Calculated properties

[DFT-PBE] cadmium (No. 225), (001)-oriented surface, thickness t = 9.0 Å: E_surf = 0.47 J m⁻² [measured: Cd (phase not stated): mean surface energy = 0.675 J/m² (563 to 573 K)]